crystal & system & functional & d$_{min}$(Gd–As), q = 0 [Å] & Gd dopant offset from the lattice site at q = 0 [Å] \\
\hline
InAs (indium arsenide) & Gd substituting for In & r2SCAN+rVV10 & 2.76 & 0.17 \\